Simulation summary

When a Ga atom (bonded to 5 O; to 4 O without the defect; 3.39 Å from the defect) at an O vacancy holding two H (charge +2; as one H on metal and a hydroxyl; the missing O was bonded to 2 In and 2 Zn; nearest metals In at 2.0 Å, In at 2.2 Å, Zn at 2.2 Å, Zn at 2.3 Å and Ga at 3.4 Å) in amorphous InGaZnO4 of low density (5.24 g/cm³) is calculated with DFT (r2SCAN) (remark: not checked against measurements; a learned potential made the glass; without the cell's charged background, about 0.2 eV higher per unit of positive charge; with the core hole its sign may differ), the Ga 1s XPS binding energy shift (initial-state approximation) referenced to the mean of all Ga sites in the defect-free film is 0.43 eV and the initial-state Ga 1s core-level binding energy shift relative to the same atom in the defect-free structure is 0.26 eV.